DFT results

Crystal; Space group; Case; Functional; Remark; Result
ZrN (zirconium mononitride); Fm-3m; Ir-on-N substitution; r2SCAN; not checked against measurements; dissolution energy of Ir with bulk Ir and N2 as reference states 6.21 eV
SiH4 adsorbed on Si-terminated C54-TiSi2(111) precovered with 5.9 I per nm²; -; 1.36 nm² cell; r²SCAN+rVV10//rev-vdW-DF2; "the same calculation in rev-vdW-DF2 missed its lab check on clean surfaces; the layer has a lower arrangement that the search missed"; adsorption energy (negative values indicate binding) -0.21 eV
the third transition state in the aqueous cleavage of the Si-Ge bond of SiH3-GeH3 (a cluster model of SiGe) by HF2⁻ with NH4⁺; -; "3 further explicit waters, etchant at 1 mol/L, its parts already together, associative path; at this point: H transfer"; ωB97M-V/SMD//B3LYP-D4; -; "WBI(Si–Ge_leaving) 0.04; charge of the central Si in Knizia's intrinsic atomic orbital scheme 1.06 e; partial charge on the leaving germanium from intrinsic atomic orbital analysis -0.12 e"
(111) surface of TiN with a full NH overlayer where the next nitrogen layer would lie; -; "Zr atom (in Cl3Zr; bonded to 3 Cl, and to 3 N of the surface) of the adsorbed product of the step N-H* + ZrCl4 → N-ZrCl3* + HCl, coverage 1.08 per nm²"; r²SCAN ΔSCF on r²SCAN+rVV10 geometries; "not checked against measurements; an idealized termination; the product may have lower forms; less sure for a transition metal in a compound"; "work-function-corrected Zr 3d5/2 binding energy shift vs. Zr with 4 bonded Cl neighbours in ZrCl4 vapour (Φ of the adsorbate-free surface added) -5.77 eV; initial-state Zr 3d5/2 binding energy shift (vs. Zr bound to 4 Cl in gaseous ZrCl4, work function of the adsorbate-free surface added) -3.14 eV; final-state (FS) term of the Zr 3d5/2 CLS (ref. Zr bound to 4 Cl in ZrCl4 gas, adsorbate-free surface WF added) -2.63 eV"